* cubic AlB<sub>3</sub>Sb<sub>4</sub> in #215: PBEsol mixing enthalpy with respect to F-43m BSb and F-43m AlSb 178.1 meV atom⁻¹
* Al3BSb4 in P-43m: MACE-MPA-0 (machine-learned potential) mixing enthalpy with respect to F-43m BSb and F-43m AlSb 90.40 meV atom⁻¹